Simulation summary

We ran PBEsol ΔSCF on r2SCAN geometries on the Si–F complex (Si_C–F_i) in 4H-SiC (4H polytype, charge +1, on the C site with 4 Si at 1.89 Å, atom: F with 2 Si at 1.64 to 1.67 Å, part of the defect) (remark: such values missed their lab check, which had only other elements) and found that its ΔEB(F 1s) relative to F_C (q = +1) is 0.45 eV.
We ran r2SCAN ΔSCF on r2SCAN+rVV10 geometries on an F atom (bonded to C; F-C 1.35 Å; one of 2 alike) of intact adsorbed hexafluorobutadiene on adsorbate-free Ru (0001) facet (coverage = 0.99/nm2) (remark: not checked against measurements) and found that its EB(F 1s) plus adsorbate-free surface work function, minus EB of F bonded to C in gaseous C4F6 (F–C 1.31 Å) is -3.73 eV, its initial-state part of the F 1s shift (relative to F bonded to C in gaseous C4F6, F-C 1.31 Å, after adding the adsorbate-free surface's work function) is -0.98 eV and its final-state (screening) part of the F 1s shift (relative to F bonded to C in gaseous C4F6, F-C 1.31 Å, after adding the adsorbate-free surface's work function) is -2.75 eV.
We ran r2SCAN ΔSCF on the O–F complex (O_F–F_i) in fluorite CaF2 (charge 0, atom: F with 1 O at 1.48 Å and 3 Ca at 2.46 to 2.47 Å, part of the defect) (remark: such values missed their lab check, which had only other elements; the ground state's spin is unsure; less sure, as charge may have moved towards the hole) and found that its F 1s binding energy shift with respect to the pristine bulk is 2.38 eV and its final-state term of the F 1s CLS (referenced to the defect-free bulk) is -0.95 eV.
We ran PBEsol ΔSCF on r2SCAN+rVV10 geometries on an F atom (bonded to Mo; F-Mo 1.85 Å; one of 3 alike) of intact adsorbed MoF6 on hydroxylated monoclinic HfO2(001) surface (7.6 bridging OH/nm²) (coverage = 0.95/nm2) (remark: not checked against measurements; at best metastable, as a reacted form is lower; less sure, as electrons probably drifted into a level that the hole pulls down) and found that its F 1s binding energy minus that of F bonded to Mo in gaseous MoF6 is -3.54 eV.
We ran PBEsol ΔSCF on r2SCAN+rVV10 geometries on an F atom (bonded to Al of the surface; one of 2 alike) of reacted NF3 (split into N (on Al) and 3 × F (on Al)) on adsorbate-free Al (111) facet (coverage = 0.91/nm2) (remark: not checked against measurements; other products may be lower) and found that its F 1s BE shift (after adding the work function of the surface without adsorbates, reference: F attached to N in NF3 vapor) is -6.31 eV.
When the F–P complex (FO–PSi) in zircon (ZrSiO4) (charge 0, atom: F with 2 Zr at 2.08 to 2.22 Å and 2 O at 2.41 to 2.47 Å, part of the defect) is calculated with PBEsol ΔSCF on r2SCAN geometries (remark: such values missed their lab check, which had only other elements), the ΔEB(F 1s) relative to F_O (q = +1) is -3.13 eV.
When an F atom (in C4F6; bonded to C; one of 6 alike) of reacted hexafluorobutadiene (turned into C4H4F6N2 (with H4N2 from the slab, on Si)) on Si(100)-(2×1), with one NH2 and one H on each dimer, and every NH2 on the same side of the row (coverage 0.85 per nm²) is calculated with PBEsol ΔSCF on r2SCAN+rVV10 geometries (remark: not checked against measurements; other products may be lower), the core-level F 1s binding-energy shift relative to F bonded to C in gaseous C4F6, a mean over 6 such atoms is -3.44 eV.
When an F atom (in F6Mo; bonded to Mo, and to Zn of the surface; one of 3 alike) of reacted MoF6 (turned into F6MoO (with O from the slab, on Zn)) on hydroxylated wurtzite ZnO(10-10), with 3.0 terminal OH, 3.0 bridging OH and 3.0 H2O per nm² (coverage 0.75 per nm²) is calculated with HSE06 ΔSCF on r2SCAN+rVV10 geometries (remark: not checked against measurements; other products may be lower), the F 1s binding energy minus that of F bonded to Mo in gaseous MoF6 is -4.20 eV.